Computed values

HgAg3Se2 (R32, No. 155)
functional: LDA
energy of formation: 0.04 eV per atom

Bi2CuAuO2Se2 (P-4m2, No. 115)
functional: WC
remark: doubtful: it includes the strain energy of another functional's geometry
energy of formation: -0.60 eV per atom

IrFe5 (Amm2, No. 38)
functional: HSE06
remark: doubtful: it includes the strain energy of another functional's geometry
energy of formation: 0.39 eV per atom

MnCa3N3 (Cmcm, No. 63)
functional: SevenNet-l3i5 (machine-learned potential)
remark: not the ground state
energy of formation: -0.89 eV per atom

beta-mercuric sulfide
functional: r2SCAN
remark: doubtful
energy of formation: -0.19 eV per atom
experiment: formation enthalpy = -53.6 kJ/mol (black, cubic)

AlZnRhIr (P-43m, No. 215)
functional: HSE06
remark: doubtful: it includes the strain energy of another functional's geometry
energy of formation: -0.89 eV per atom

Ga4Al3N3Sb4 (R3m)
functional: SCAN+rVV10
remark: doubtful: it includes the strain energy of another functional's geometry
energy of formation: 0.05 eV per atom

Cs2NaLaF6 (I4/m)
functional: PBEsol
energy of formation: -3.31 eV per atom

CoPd2RuGe8 (C2)
functional: LDA
remark: doubtful: it includes the strain energy of another functional's geometry
energy of formation: -0.21 eV per atom

Zn2Hg2BeSe5 (R3m, No. 160)
functional: r2SCAN
energy of formation: -0.55 eV per atom

PdF2-type nickel difluoride
functional: PBEsol
energy of formation: -1.60 eV per atom
experiment: NiF2 (rutile, P42/mnm): formation enthalpy = -652 kJ/mol

Au3CuNi2Pt6Co4 (P1, No. 1)
functional: HSE06
remark: doubtful: it includes the strain energy of another functional's geometry
energy of formation: -0.19 eV per atom

Sr2NbIrO6 (Fm-3m)
functional: HSE06
energy of formation: -2.51 eV per atom

Pt3RhSr2Si4 (P-4m2, No. 115)
functional: WC
energy of formation: -0.98 eV per atom

Ba3Ge2Si2 (Immm, No. 71)
functional: r2SCAN
energy of formation: -0.58 eV per atom

RhIrBaO6 (P312, No. 149)
functional: HSE06
remark: doubtful: it includes the strain energy of another functional's geometry
energy of formation: -1.18 eV per atom